First-principles data

RbNbI₆ in R-3, #148 by TASK (remark: doubtful) → electron effective mass m* 1.30 mₑ
Zn₁₂Sb₅As₃O₂₄ in P1, #1 by DFT (LDA) → electron effective mass m* 1.75 mₑ
Zn₅HgSe₆ in P1, #1 by rev-vdW-DF2 → electron effective mass m* 0.08 mₑ
Ga₂SeS in Pm, #6 by PBEsol+D3(BJ) → electron effective mass m* 0.18 mₑ
BiInSb₂Se₆ in Cm, #8 by HSE06+D3 → electron effective mass m* 0.23 mₑ
MgHg₂SeTe₂ in Cm, #8 by MS0 (remark: doubtful: the gap is so narrow that the bands may be inverted) → electron effective mass m* 0.04 mₑ
CoTeI in P2₁/m, #11 by TASK (remark: doubtful) → electron effective mass m* 0.56 mₑ
Cs₂K₂ZnBiSb in R3m, #160 by DFT-PBEsol → electron effective mass m* 0.22 mₑ
ScCuSSe in C2/m, #12 by DFT-PBEsol → electron effective mass m* 0.75 mₑ
Ca₂CdAsSb in Cmc2₁, #36 by DFT-r2SCAN → electron effective mass m* 0.16 mₑ
Mg₂Cd₄SeS₄Te in Cm, #8 by DFT-r2SCAN → electron effective mass m* 0.17 mₑ
Mn₂GeBr₆ in C2/m, #12, freestanding sheet, 2 layers by rVV10 → electron effective mass m* 1.49 mₑ
SnSSe in P6₃mc, #186, freestanding sheet, 2 layers by r2SCAN+D3(BJ) → electron effective mass m* 0.34 mₑ
HfSnGe₂O₈ in Cmmm, #65 by DFT (LDA) → electron effective mass m* 0.29 mₑ
Y₂Sc₂AlN₅ in C2/m, #12 by TASK → electron effective mass m* 0.30 mₑ
InAl₃Sb₃As in P1, #1 by DFT-HSE06 (remark: doubtful) → electron effective mass m* 0.19 mₑ
LiTlHgTe₂ in C2/m, #12 by rev-vdW-DF2 → electron effective mass m* 0.18 mₑ
ScIn₂AlGaN₅ in Cm, #8 by DFT (LDA) → electron effective mass m* 0.24 mₑ
ScSe₂ in P-1, #2, freestanding sheet, 2 layers by r2SCAN+D3(BJ) (remark: doubtful) → electron effective mass m* 0.99 mₑ
MgAgInSe₂S in Cm, #8 by SCAN → electron effective mass m* 0.14 mₑ
PbAt2 in R-3m by rev-vdW-DF2 → electron effective mass m* 0.20 mₑ
BiRhBr₆ in C2, #5, freestanding sheet, 2 layers by HISS → electron effective mass m* 4.35 mₑ
Be₃HgS₄ in P-43m, #215 by DFT-PBEsol → electron effective mass m* 0.21 mₑ
YScIn₂N₄ in P2₁/m, #11 by DFT-PBEsol → electron effective mass m* 0.16 mₑ
Na₂ScSbS₄ in P2/m, #10 by SG4 → electron effective mass m* 0.82 mₑ
ZnGa₄As₄S in R3m, #160 by mBEEF → electron effective mass m* 0.07 mₑ
BaCdBiF in P4/nmm, #129 by HISS+SOC → electron effective mass m* 0.21 mₑ
Cd6Te4SSe in Cm by DFT (LDA) → electron effective mass m* 0.05 mₑ
HfSnPtS₂Se₄ in Cm, #8 by rev-vdW-DF2 (remark: doubtful) → electron effective mass m* 0.56 mₑ
ZrTeS4 in C2/m, sheet, 5 layers by rVV10 → electron effective mass m* 0.19 mₑ
Ba₂In₂O₅ in C2/m, #12 by DFT-PBEsol → electron effective mass m* 0.29 mₑ
CaCr₂O₆ in C2/m, #12 by mBEEF (remark: doubtful) → electron effective mass m* 2.76 mₑ